{"compound": "hafnium niobium telluride Hf2NbTe2", "space_group": "I4/mmm", "method": "r²SCAN", "r2SCAN logarithmically averaged phonon energy ħω_log [meV]": 13.4, "clean-limit London penetration depth (r2SCAN) [nm]": 66, "ξ_clean (r²SCAN) [nm]": 3383, "λep⟨(ħω)²⟩ with the r²SCAN functional [meV²]": 97}
{"compound": "Nb6PdPt intermetallic", "space_group": "Pm-3", "method": "r²SCAN", "r2SCAN logarithmically averaged phonon energy ħω_log [meV]": 14.1, "clean-limit London penetration depth (r2SCAN) [nm]": 101, "ξ_clean (r²SCAN) [nm]": 12, "Fermi-surface variation of the superconducting energy gap Δ calculated with r2SCAN [%]": 35, "λep⟨(ħω)²⟩ with the r²SCAN functional [meV²]": 318}
{"compound": "TiAsTe", "space_group": "Immm", "method": "r²SCAN", "r2SCAN logarithmically averaged phonon energy ħω_log [meV]": 18.5, "λep⟨(ħω)²⟩ with the r²SCAN functional [meV²]": 58}
{"compound": "titanium tantalum carbide TiTa2C3", "space_group": "P-3m1", "method": "r²SCAN", "r2SCAN logarithmically averaged phonon energy ħω_log [meV]": 27.7, "clean-limit London penetration depth (r2SCAN) [nm]": 37, "ξ_clean (r²SCAN) [nm]": 105, "Fermi-surface variation of the superconducting energy gap Δ calculated with r2SCAN [%]": 31, "λep⟨(ħω)²⟩ with the r²SCAN functional [meV²]": 1274}